B3LYP-D4/C-PCM with no outer waters run on [Ti(NH₂OH)(H₂O)₅]³⁺(aq), octahedral, doublet, ligand bound by 1 O on N, protonated at amine N; ligand, in any protonation state: hydroxylamine finished: bond length from Ti to the ligand's O on N = 1.918 Å, shortest bond length from Ti to water = 2.059 Å, longest bond length from Ti to water = 2.116 Å